First-principles data

## single Ag-for-Si substitution in the top atomic plane of the Mo/Si-terminated tetragonal MoSi<sub>2</sub>(110) slab
BEEF-vdW on rescaled rev-vdW-DF2 geometries results
remark: the same calculation in rev-vdW-DF2 missed its lab check on pure metals; reference state: run without spin, though it may be magnetic
impurity segregation energy, E(this site) − E(same site type 4.5 Å deep): -2.67 eV

## monolayer α-In<sub>2</sub>Se<sub>3</sub>-type Al<sub>2</sub>SeTe<sub>2</sub> whose planes run Se, Al, Te, Al, Te from the bottom, relative to the polar form with its fourfold metal at the bottom, AbCaB form (both metals sixfold, middle anion centred), on the polar lattice
PBEsol results
remark: not checked against measurements; rough, as the gap is nearly or fully closed; the gap closes away from the polar form, so it's sensitive to the k-mesh
relative energy with respect to the polar structure: 56.07 meV per 5-atom cell

## bare m-HfO<sub>2</sub>(001) surface, N atom (in H7NSi3; bonded to 3 Si) of reacted trisilylamine (split into H8NSi3 (on Hf and O) and H (on Hf)), adsorption density 0.95 nm⁻²
r²SCAN ΔSCF on r²SCAN+rVV10 geometries results
remark: its lab check passed, but had no case like this; the surface is metastable, as it has a lower form; other products may be lower
binding energy E<sub>b</sub> of the nitrogen 1s level with respect to the vacuum level of the surface without adsorbates (calibrated to one measured line): 403.07 eV

## baddeleyite (ZrO<sub>2</sub>), nickel atom occupying a zirconium lattice site, charge +1, spin 1/2, about C1 symmetry, nucleus: Zr with 7 O at 2.04 to 2.26 Å, 4.23 Å from the atom with the most spin
PBEsol on HSE06 geometries results
remark: hardly checked against measurements for such a metal; a lower, rearranged state exists; the isotropic part is numerically unsure by about 3 MHz; the isotropic part lacks core polarization
isotropic hyperfine parameter a for zirconium-91: -0.17 MHz

## AlN(10-10) fully covered with Al-OH and N-H groups (one OH per top Al, one H per top N), surface O atom (bonded to H and Al, and to Ti of the adsorbate; donating an H bond to O; level with the adsorbate-free surface's top heavy atom; one of 2 alike) beside intact adsorbed TiCl4, adsorption density 1.08 nm⁻²
PBEsol ΔSCF on r²SCAN+rVV10 geometries results
remark: its lab check passed, but had no case like this; the surface is metastable, as it has a lower form
binding energy E<sub>b</sub> of the oxygen 1s level with respect to the vacuum level of the surface without adsorbates (calibrated to one measured line): 536.80 eV

## diamond cubic Si, selenium at a substitutional site next to nickel at an interstitial site, ground-state configuration in each charge state
DD-r²SCAN results
lowest eigenvalue of the elastic dipole tensor in charge state +2, with the Fermi level at the VBM (positive for lattice expansion): 5.1 eV
middle of the three eigenvalues of the elastic dipole P, charge state q = +2, Fermi level pinned at the VBM, P > 0 for expansion: 5.8 eV
largest principal value of the elastic dipole tensor in charge state +2 with the Fermi level at the VBM (positive for lattice expansion): 9.0 eV

## Bi-substituted rutile TiO<sub>2</sub> with interstitial hydrogen (16-f.u. supercell, 1 Bi_Ti, 1 H_i), stress-free P1 structure, lowest-energy arrangement identified
r²SCAN+rVV10 results
remark: not checked against measurements; the rutile cell can't hold a distortion that may lower it
effective coordination number (ECoN) of Bi: 6
max. Bi displacement from ideal site: 0.09 Å
max. O displacement from ideal site: 0.39 Å
mean bond distance around H: 0.979 Å
minimum H bond distance d<sub>min</sub>: 0.979 Å
effective coordination number (ECoN) of H: 1

## ordered Hf<sub>0.5</sub>Zr<sub>0.5</sub>O<sub>2</sub> [No. 7], oxygen vacancy next to the zirconium vacancy, on the O sublattice with 1 Hf and 2 Zr neighbours, average bond length 2.11 Å, total magnetization 1 μB for q = -1 and 0 μB for q = -2
r²SCAN + one-dimensional multiphonon theory with HSE06 coupling results
remark: one charge is never the lowest (negative U); the carrier changes its orbital on the way; the host also self-traps holes; from an extrapolated curve; near or past the s-wave limit, so it only shows fast capture; such values missed their lab check badly, and real capture can be far faster
direct non-radiative multiphonon capture cross-section for holes at room temperature, defect initially in charge state -2: 1.3e-13 cm²

## 2H-WS2 [P63/mmc], Cl on S's site next to Nb on W's site, 2H polytype, at the measured lattice, charge 0, atom: Cl with 2 W at 2.47 Å, 1 Nb at 2.50 Å and 4 S at 3.14 to 3.17 Å, part of the defect
PBEsol ΔSCF on r²SCAN geometries results
remark: such values missed their lab check, which had only other elements
Cl 2p BE shift referenced to the chlorine-on-sulfur defect with charge +1: -0.63 eV

## hydroxylated α-cristobalite SiO<sub>2</sub>(101) (single silanols, 4.9 OH/nm²), band of the rock of CH3 bonded to N (mixed with the antisymmetric N-C stretch of CH3 bonded to N; the 3rd highest in wavenumber of 3 such; 6 modes per cell) at the reacting site after the step O-H* + HfCp(NMe2)3 → O-Hf(NMe2)3* + CpH, 1.6 nm² supercell
rev-vdW-DF2 results
remark: not checked against measurements; the product may have lower forms
I<sub>IR</sub> per cell (E ⊥ surface): 10 km/mol

## a-In-Ga-O (cation ratio In:Ga = 2:1), O atom (bonded to 1 In and 2 Ga; 2.92 Å from the defect) at an O vacancy (charge 0; the missing O was bonded to 2 In and 2 Ga; nearest metals Ga at 1.6 Å, Ga at 1.7 Å, In at 2.6 Å, In at 2.8 Å and Ga at 3.4 Å)
LAK on r²SCAN geometries results
remark: such values missed their lab check; a learned potential made the glass; includes a lasting rearrangement of the glass; the sign means little, as η is near 1
NQCC C_Q for ¹⁷O: 2.10 MHz

## Mg and Hf co-doped wurtzite GaN (16.7% and 16.7% of cation sites, respectively), (0001) film, 0% biaxial strain, one Ga<sub>32</sub>Mg<sub>8</sub>Hf<sub>8</sub>N<sub>48</sub> SQS
PBEsol results
remark: the same calculation in HSE06 missed its lab check
computed band gap (counting any defect levels): 1.63 eV